According to HSE06+D3, HfAs$_{2}$O$_{6}$F$_{2}$ (P-3m1) (remark: doubtful: two programs disagree under rVV10) has a c-axis length of 6.113 angstrom.